We ran r2SCAN on GaIn₃Pt₂Sc₂ (No. 8) and found that its nearest-neighbour bond length d(Pt–Ga) is 2.55 Å, its nearest-neighbour bond length d(Pt–In) is 2.71 Å, its nearest-neighbour bond length d(Sc–Pt) is 2.80 Å and its nearest-neighbour bond length d(Sc–Ga) is 2.96 Å.

We ran r2SCAN on MoCa₃N₃ (No. 176) and found that its nearest-neighbour bond length d(Mo–N) is 1.86 Å and its nearest-neighbour bond length d(Ca–N) is 2.47 Å.

We ran r2SCAN on Cd₂RuH₆ (No. 225) and found that its nearest-neighbour bond length d(Ru–H) is 1.68 Å and its nearest-neighbour bond length d(Cd–H) is 2.43 Å.

When CrAgSe₂ (No. 160) is calculated with r2SCAN, the nearest-neighbour bond length d(Cr–Se) is 2.52 Å and the nearest-neighbour bond length d(Ag–Se) is 2.53 Å.

We ran r2SCAN on GaMnCrC (No. 186) and found that its nearest-neighbour bond length d(Cr–C) is 1.95 Å, its nearest-neighbour bond length d(Mn–C) is 2.03 Å and its nearest-neighbour bond length d(Cr–Ga) is 2.64 Å.

When SrNiPdSb2 (P4/nmm) is calculated with r2SCAN, the nearest-neighbour bond length d(Ni–Sb) is 2.57 Å, the nearest-neighbour bond length d(Pd–Sb) is 2.68 Å and the nearest-neighbour bond length d(Sr–Ni) is 3.40 Å.

We ran r2SCAN+rVV10 on CrNaGeS₃ (No. 11) and found that its nearest-neighbour bond length d(Ge–S) is 2.36 Å, its nearest-neighbour bond length d(Cr–S) is 2.41 Å and its nearest-neighbour bond length d(Na–S) is 2.77 Å.

When DyAg(C₂O₄)(SO₄)·H₂O (No. 12) is calculated with r2SCAN+rVV10, the nearest-neighbour bond length d(H–O) is 0.97 Å, the nearest-neighbour bond length d(C–O) is 1.25 Å, the nearest-neighbour bond length d(S–O) is 1.46 Å, the nearest-neighbour bond length d(Ag–O) is 2.24 Å and the nearest-neighbour bond length d(Dy–O) is 2.27 Å.

When SnBa₃P₃ (No. 62) is calculated with r2SCAN+rVV10, the nearest-neighbour bond length d(Sn–P) is 2.59 Å and the nearest-neighbour bond length d(Ba–P) is 3.13 Å.

When Pb₃TlCs₄F₁₂ (No. 229) is calculated with r2SCAN, the nearest-neighbour bond length d(Pb–F) is 2.39 Å, the nearest-neighbour bond length d(Tl–F) is 2.42 Å and the nearest-neighbour bond length d(Cs–F) is 3.40 Å.

When ZrCoCa₂O₆ (No. 14) is calculated with r2SCAN+U, the nearest-neighbour bond length d(Co–O) is 1.88 Å, the nearest-neighbour bond length d(Zr–O) is 2.07 Å and the nearest-neighbour bond length d(Ca–O) is 2.35 Å.

When AgTeO₃ (No. 14) is calculated with r2SCAN, the nearest-neighbour bond length d(Te–O) is 1.86 Å and the nearest-neighbour bond length d(Ag–O) is 2.23 Å.

When C₉H₁₈CoN₃OS₂ (No. 2) is calculated with r2SCAN+rVV10, the nearest-neighbour bond length d(H–C) is 1.09 Å, the nearest-neighbour bond length d(N–O) is 1.19 Å, the nearest-neighbour bond length d(N–C) is 1.48 Å, the nearest-neighbour bond length d(N–Co) is 1.74 Å and the nearest-neighbour bond length d(C–S) is 1.84 Å.

When Rh8In (I4/mmm) is calculated with r2SCAN, the minimum Rh–Rh interatomic distance is 2.63 Å and the nearest-neighbour bond length d(Rh–In) is 2.77 Å.

When Zr₃BaO₄F₆ (No. 225) is calculated with r2SCAN, the nearest-neighbour bond length d(Zr–O) is 2.13 Å, the nearest-neighbour bond length d(Zr–F) is 2.21 Å and the nearest-neighbour bond length d(Ba–O) is 2.61 Å.

We ran r2SCAN on SnCaSr (No. 129) and found that its nearest-neighbour bond length d(Ca–Sn) is 3.22 Å and its nearest-neighbour bond length d(Sr–Sn) is 3.35 Å.